Calculated properties

[r2SCAN+rVV10 with HSE06 band edges] monoclinic CsSbPo2 (P21/c), aluminum-on-antimony substitution (Al(Sb)), in the growth that favours it most: formation energy with Fermi level in mid gap = 0.46 eV
[r2SCAN+rVV10 with HSE06 band edges] 1T-ZrS2, nitrogen-on-sulfur substitution (N(S)), in the growth that favours it most: formation energy with Fermi level in mid gap = 1.26 eV